Computed values

PBEsol+D3(BJ) predicts that Hg2SiSeS3 (P1) (remark: doubtful: it includes the strain energy of another functional's geometry) has a Hg2SiS4–Hg2SiSe4 mixing energy (I-4 endmembers as reference) of 1.924 meV per atom.
HSE predicts that Hg2SiSe2S2 (P1) (remark: doubtful: it includes the strain energy of another functional's geometry) has a Hg2SiS4–Hg2SiSe4 mixing energy (I-4 endmembers as reference) of 1.161 meV per atom.